Compound	Symmetry	System	Method	Remark	Result
Hf2NbGe	P4/mmm	-	MS-B86bl	-	volume 18.7 Å³/atom
GeS2	I-42d	-2.4% uniaxial strain along [110]	r2SCAN meta-GGA	-	average lateral strain 0.574 %
ZnCd4SSe4	Imm2	-	r2SCAN meta-GGA	-	hole effective mass m_h* harmonically averaged over directions 0.275 mₑ
CdHg2ZnSTe3	Amm2	-	DFT (PBEsol)	-	E_form -0.24 eV/atom
PbGaAlSe4	P4/nbm	-	r2SCAN meta-GGA	-	E_form -0.82 eV/atom
Ti2Ge	I4/mcm	-	DFT-LDA	-	E_form -0.64 eV/atom
VFe4AlSi2	R-3m	-0.75% biaxial strain in the (10-10) plane	SevenNet-l3i5 (machine-learned potential)	-	lowest zone-center optical phonon frequency (negative if imaginary) 136.2 1/cm
CaSc2In3	P4/mmm	-	vdW-DF-cx	-	DOS near E_F (about ±0.2 eV) 0.761 states/eV per atom
WOF3	Cmcm	+1.6% biaxial strain in the (100) plane	rVV10	without LO-TO splitting	highest-frequency Γ mode without LO–TO splitting 758 1/cm
Pd5Ni	P4/mmm	-	DFT (PBEsol)	-	transverse acoustic velocity v_T in polycrystalline form 2.411 km s⁻¹; Debye temperature (elastic) 335.4 K
Al4N3P	P-43m	-	r2SCAN meta-GGA	without LO-TO splitting	highest-frequency Γ mode without LO–TO splitting 593 1/cm
TaTiN2	P31m	-	HISS	-	DOS near E_F (about ±0.4 eV) 0.245 states/eV per atom
Zr4Ta4AgAu3	I4mm	-	HSE06 hybrid DFT	-	DOS near E_F (about ±0.4 eV) 0.647 states/eV per atom
ScGaAlN3	I4mm	-0.8% uniaxial strain along [001]	vdW-DF-C09	-	strain energy E_s 0.588 meV atom⁻¹; uniaxial stress (+ tensile, − compressive) -2.387 GPa
VTe2	P-3m1	+1.2% shear strain between [1-100] and [0001]	HSE06+D3(BJ)	-	DOS near E_F (about ±0.2 eV) 0.385 states/eV per atom; spin polarisation near the Fermi level 44.42 %; highest spin moment of any atom 1.831 μB; strain energy E_s 0.286 meV atom⁻¹; τ_shear 0.316 GPa
LiRhS2	R-3m	-	DFT (PBEsol)	doubtful	ε(0) 29.4